HSE06 predicts that K3SbO4 [P-43n] (-3% biaxial strain in the (001) plane) has a theoretical E_gap of 4.48 eV. HSE06 predicts that MgHgTe2 [Aem2] has an energy relative to the I-42d ordering of -1.038 meV per atom.